Computed values

* wz-AlN:Mg,Hf with 16.7% Mg and 16.7% Hf as percentages of all cation sites, (0001) thin film under -1% biaxial strain, one quasirandom Al32Mg8Hf8N48 supercell, monodomain state: DFT (r2SCAN) (remark: the same calculation in r2SCAN+rVV10 missed its lab check) piezoelectric constant d33,f of a clamped film (along its normal) 7.59 pm/V
* polar orthorhombic (Pca21) ZrO2 with Sb on 18.8% of the cation sites and compensating vacancies on 4.69% of the O sites, stress-free, one quasi-random Zr26Sb6O61 cell, single domain, axis 1 the long one and 3 along the polarization as counted from fluorite: DFT (LDA) (remark: not checked against measurements) piezoelectric constant d33,f of a clamped film (along c) -3.51 pm/V